DFT results

DFT (PBEsol) gives ZnCd₄Se₄S (I4̄, tetragonal) a formation energy of -0.59 eV/atom. DFT (PBEsol) predicts that Cu2ZnSiSe2Te2 (C2) has a formation energy of -0.25 eV/atom.